Simulation summary

* sodium hydrogen selenide [#40]: PBEsol shear modulus (Hill average) 4.29 GPa, Young's modulus (Hill average) 11.35 GPa, Poisson's ratio (Hill average) 0.323, longitudinal speed of sound in a polycrystal 2.475 km/s, transverse speed of sound in a polycrystal 1.265 km/s, elastic Debye temperature 152.3 K